Formula & Symmetry & Case & Functional & Remark & Result \\
\hline
Sc$_4$IrCu$_2$Al & R$\bar{3}$m & - & r²SCAN+SOC & doubtful: it includes the strain energy of another functional's geometry & formation energy from the elements -0.59 eV per atom \\
TaTi$_3$V$_4$Si$_4$ & I4mm & - & MS1 & doubtful: it includes the strain energy of another functional's geometry & mixing enthalpy with respect to P4/nmm TaVSi and P4/nmm TiVSi -15.40 meV atom⁻¹ \\
Cd$_3$Zn$_2$S$_2$Te$_3$ & R3m & (11$\bar{2}$0) surface plane, 8.5 Å thick & r²SCAN+D3(BJ)+SOC & doubtful: it includes the strain energy of another functional's geometry & surface formation energy 0.31 J/m² \\
RbGeF$_2$Cl & P2$_1$/m & (010) surface plane, 18.0 Å thick & DFT-PBEsol & - & conduction band minimum below the vacuum level 2.57 eV \\
Zr$_4$ZnInC$_2$ & P$\bar{6}$m2 & (11$\bar{2}$0) surface plane, 8.3 Å thick & DFT-PBEsol & - & work function 3.10 eV \\
Y$_2$CuAl$_3$ & P6$_3$/mmc & (10$\bar{1}$0) surface plane, 9.5 Å thick & DFT-PBEsol & - & calculated band gap 0.00 eV \\
Fr3Bi & Fm-3m & - & PET-MAD-S 1.6 (machine-learned potential) & - & volume per atom 58.7 A^3/atom \\
AsS$_2$ & P2$_1$ & - & DFT (LDA) & - & calculated maximum gap around the Fermi energy 1.014 eV; calculated electronic gap between occupied and empty levels 1.014 eV \\
Ba2HfTe4 & P21/m & V substituting for Hf, 1 in 4 & DFT-HSE06 & doubtful: it includes the strain energy of another functional's geometry & substitution energy 1.36 eV \\
Ir$_4$CuAl$_5$ & P4/mmm & - & SevenNet-0 (machine-learned potential) & - & formation energy from the elements -0.83 eV per atom \\
Ru3RhAl4 & P4/mmm & (110) surface, 10.5 Å film & DFT (LDA) & - & density of states within about 0.2 eV of the Fermi energy 0.800 states/eV per atom \\
ScHf$_4$Rh$_5$ & P4/mmm & (101) surface plane, 9.5 Å thick & DFT-PBEsol & - & calculated band gap 0.00 eV \\
Cr$_2$Hf$_2$C$_3$ & R3m & neutral carbon vacancy (V$_{\mathrm{C}}$) (next to 3 Cr), 28-atom supercell & PBEsol+DMFT & - & largest persistent d-electron local moment in the paramagnet 0.418 μB; max. instantaneous d moment 2.060 μB \\
Hf4Ti2SiGe3 & Amm2 & - & optB88-vdW & - & density of states within about 0.4 eV of the Fermi energy 0.801 states/eV per atom; mixing enthalpy with respect to P4/mbm Hf$_2$TiSi$_2$ and P4/mbm Hf$_2$TiGe$_2$ 1.567 meV atom⁻¹ \\
Ga$_2$BN$_3$ & Amm2 & - & GLLB-SC & - & hole conductivity effective mass (directional harmonic mean) 2.662 m_0 \\
Sr5Ga5Bi & P-6m2 & neutral Sr vacancy (14-fold site), 33-atom cell, from the pure elements & PET-MAD-S 1.6 (machine-learned potential) & - & formation energy E$_f$ 0.89 eV \\